First-principles data

| Crystal | Space group | Functional | Remark | ΔEf [eV atom⁻¹] | measured |
|---|---|---|---|---|---|
| BaNi2PAs | I4mm | PBEsol | - | -0.8 | - |
| BeEr3CrS7 | P6_3 | PBE | - | -1.9 | - |
| SrSnHfZrO6 | R3m | PBE | - | -2.9 | - |
| InW3 | Fm-3m | PET-MAD-S 1.6 (machine-learned potential) | - | 0.6 | - |
| K2VSi2O7 | C2/c | PBE+U | - | -2.8 | - |
| La7Fe2Pb | P4/mbm | PBE | - | -0.1 | - |
| Al2GaAs3 | I-4m2 | PBE+D3 | - | -0.4 | - |
| LaNbO4 | Pmc2_1 | MACE-MPA-0 (machine-learned potential) | - | -3.2 | - |
| HfW3Ge2Si6 | Cm | PET-MAD-S 1.6 (machine-learned potential) | - | -0.2 | - |
| LiTaO3 | P4/mbm | PBE | doubtful: it includes the strain energy of another functional's geometry | -2.6 | LiTaO3 (hexagonal, R3c): formation enthalpy = -1419.2 kJ/mol (298 K) |
| MgNiO2 | P-3m1 | PBE | doubtful | -1.6 | - |
| MgZn3O4 | Pm | PBEsol | - | -1.8 | - |
| ScPb2PS6 | Fm-3m | PBE | doubtful: it includes the strain energy of another functional's geometry | -0.5 | - |
| AuBiBr4 | Cmmm | LDA | doubtful: it includes the strain energy of another functional's geometry | -0.7 | - |
| Ga3AlSb4 | P3m1 | PBE | doubtful: it includes the strain energy of another functional's geometry | -0.2 | - |
| SnSb2Se2Te2 | R-3m | PBEsol | - | -0.1 | - |